When Si on B's site next to a vacancy of B in BN [F-43m] (charge +1, spin 3/2, about Cs symmetry, nucleus: B with 4 N at 1.52 to 1.57 Å, 4.13 Å from the atom with the most spin, mean of 2 alike) is calculated with DD-PBE0 on HSE06 geometries, the isotropic ¹¹B hyperfine coupling a is -6.55 MHz, the axial ¹¹B hyperfine coupling b (A∥ = a + 2b) is 1.10 MHz, the quadrupole coupling eQVzz/h of ¹¹B is 0.42 MHz and the net spin on the atom (in its Voronoi cell) is -0.004 electrons.

We ran DFT-PBEsol on (Mg, Si)-codoped w-GaN with Mg on 8.33% and Si on 8.33% of cation sites ((0001) film at +2% biaxial strain, one quasi-random Ga40Mg4Si4N48 cell, uniform polarization reversal through the layered hexagonal structure) (remark: not checked against measurements) and found that its switching barrier is 420.1 meV per formula unit, its energy of the reversed state relative to the start, with the dopants left in place is 2.0 meV per formula unit and its spontaneous polarization (half the charge switched along c) is 127.0 μC/cm².

We ran DFT (r2SCAN) on the recoil ejection of Cl from the surface of aminated monoclinic HfO2(001), with 3.8 bridging NH2 and 3.8 bridging OH per nm², then modified (added HCl: 1.9 per nm²) (kick along the outward normal to the Cl atom, which has 2 Cl-Hf bonds to the surface and lies 0.96 Å below the highest atom, 1.06 nm² cell at 0 K) (remark: on a coarse k-mesh that may miss the band edges) and found that its calculated band gap of the slab (before the kick) is 4.37 eV.

We ran r2SCAN molecular dynamics on a recoiling O atom in InGaZnO4 (layered, Ga/Zn-ordered structure, axes b < a < c, bonded to 1 Ga and 3 In, 182-atom cell at 0 K, kicked along [-0.93 1 -0.13], 51° from pointing at a bonded neighbour, on a line that passes 0.7 Å from the O atom 3.3 Å ahead, one trajectory after a recoil of 20.6 eV) (remark: may be off, as a trajectory didn't conserve energy well) and found that its kinetic energy of the struck atom (at 2.85 fs) is 19.92 eV, its kinetic energy of the struck atom (at 4.28 fs) is 18.99 eV, its kinetic energy of the struck atom (at 5.73 fs) is 17.82 eV, its kinetic energy of the struck atom (at 8.73 fs) is 15.43 eV, its kinetic energy of the struck atom (at 12.78 fs) is 12.89 eV and its kinetic energy of the struck atom (at 19.1 fs) is 8.59 eV.

We ran r2SCAN-D4//rev-vdW-DF2 on gaseous InC6H16NO in the saturated vapor over solid In2(C2H6NO)2(Et)4 (C2H6NO has SMILES NCC[O-]) (molecular crystal, space group P21/c, 2 formula units per primitive cell, hypothetical packing copied from the Al analogue) (remark: the same calculation in rev-vdW-DF2 missed its lab check on differences between like compounds; melting and decomposition are ignored; this method overstates metal-organics' vapor pressures, on average over tenfold) and found that its mole fraction (at the temperature where the vapor pressure is 1 Torr) is 0.00022.

We ran DFT (r2SCAN) on a Ge atom occupying a Ga lattice site neighboring the N self-interstitial in gallium nitride (charge +1, C1 but nearly Cs symmetry, local vibrational mode: the 4th highest of 4, in a phonon gap) (remark: its lab check passed, but had no case like this) and found that its isotope shift of the harmonic wavenumber (¹⁵N in place of ¹⁴N at the defect's N) is -5.6 cm-1 and its isotope shift of the harmonic wavenumber (¹⁵N in place of ¹⁴N at an N 1.34 Å from the defect's N) is -5.4 cm-1.

When a shorted capacitor of polar (Pca21) ZrO2 (001) between Ti-ended TiN(111) electrodes (8 cation planes thick, rock-salt TiN strained to fit the film, abrupt single-domain model, polarization counted from cubic fluorite, with 1/2 F added for each outermost cation at its top interface, polarized away from the top interface) is calculated with PBEsol on r2SCAN+rVV10 geometries (remark: not checked against measurements; a band edge is near the Fermi level in r2SCAN+rVV10, so carriers may spill into the film), the out-of-plane electric field in the film (negative if it opposes the polarization) is -2.1 MV/cm.

When the gas-phase dissociative ionization e⁻ + GaBr3(OMe2) → GaBr2(OMe2)⁺ + Br + 2 e⁻ is calculated with CCSD(T)//ωB97X-D3(BJ) (remark: not checked against measurements), the thermochemical threshold energy at 0 K is 10.21 eV.

We ran r2SCAN+rVV10 on a cluster of 3 manganese atoms on a silanized, (101)-oriented α-cristobalite SiO2 substrate with 2.4 trimethylsilyloxy and 2.4 OH groups per square nanometre (lowest form found, unreacted with the surface) (remark: this method missed its lab check; an atom lies within the surface; may include a change of the surface itself; includes the cost of raising sunken adatoms to the surface; rests on an intact structure that is metastable against reacting with the surface; its magnetic state differs between methods) and found that its binding energy per atom against isolated adatoms (positive if bound) is 0.61 eV and its energy to detach one atom as an isolated adatom is 1.20 eV.

When the reaction Zr(C2H5)Cp2Cl* → Zr(C2H4)Cp2Cl* + H* on Al-terminated D023-ZrAl3(110) is calculated with rev-vdW-DF2, the C-H distance in the transition state (breaking bond) is 1.65 Å, the magnitude of the transition state's imaginary frequency (rigid slab) is 865 cm-1, the net Bader charge on the adsorbate in the transition state is -1.02 e and the zero-point correction to the forward barrier is -0.17 eV.

When rocksalt CaO with 8 Ca replaced by Sr in a supercell of 16 formula units (one quasi-random cell, stress-free, space group P1) is calculated with DD-PBE0 on r2SCAN+rVV10 geometries (remark: not checked against measurements), the calculated band gap is 5.78 eV.

When a P atom occupying a Si lattice site neighboring an Y atom occupying a Zr lattice site in zircon-type ZrSiO4 (in its lowest form at each charge) is calculated with DD-r2SCAN (remark: the pair may not be bound; not checked against measurements), the lowest principal value of the elastic dipole (positive if it expands the crystal) (charge -2, Fermi level at the valence band top) is 16.9 eV, the middle principal value of the elastic dipole (positive if it expands the crystal) (charge -2, Fermi level at the valence band top) is 18.8 eV and the highest principal value of the elastic dipole (positive if it expands the crystal) (charge -2, Fermi level at the valence band top) is 28.7 eV.

We ran DD-PBE0 on r2SCAN+rVV10 geometries on Sr4Ti3O10:Ba (Ruddlesden-Popper structure, 4 Ba in place of Sr per 2 f.u.) (lowest arrangement found, stress-free, space group Fmm2) (remark: not checked against measurements) and found that its calculated band gap is 3.45 eV.

When Al solute atom at an Hf lattice site near the I2 SF on (0001) of hafnium [P6_3/mmc] is calculated with DFT (r2SCAN) (remark: this method missed its lab check), the change in the fault energy per 1% of sites (estimated for a dilute random solution) is -16.0 mJ/m².

When Ag on Ga's site in GaAl3P4 [P-43m] (an ordered alloy) is calculated with r2SCAN with HSE06 band edges, the highest stable charge is 1 e and the lowest stable charge is -2 e.

We ran DFT (r2SCAN) on a Zn atom (bonded to 4 O at 1.90 to 2.03 Å) in amorphous In-Ga-Zn-O (In:Ga:Zn = 2:1:3) (defect-free, quenched sample 3) (remark: such values missed their lab check; a learned potential made the glass) and found that its quadrupole coupling C_Q of ⁶⁷Zn is 26.5 MHz and its field-gradient asymmetry η is 0.55.